Simulation summary

* transition state of the gas-phase protolysis Pt(acac)2 + (CH3)3CNH2 → Pt((CH3)3CNH)(acac) + Hacac, singlet path; Hacac: acetylacetone (enol), acac: acetylacetonate: ωB97X-D3(BJ) Pt···O separation in the bond undergoing cleavage 2.03 angstrom, Mayer bond order (MBO) of the Pt–O bond being broken 0.47, H···N separation in the bond undergoing cleavage 2.21 angstrom, Mayer bond order (MBO) of the H–N bond being broken 0.04, interatomic distance R(Pt-N) of the incipient bond 2.00 angstrom, MBO(Pt···N) for the bond being formed 0.88